Calculated properties

KCuF4 (space group P21/c) was studied in r2SCAN, where its largest atomic moment equals 1.12 μB, its magnetisation equals 0.00 T and its lead of parallel spins over the best other order equals -163 meV per magnetic atom.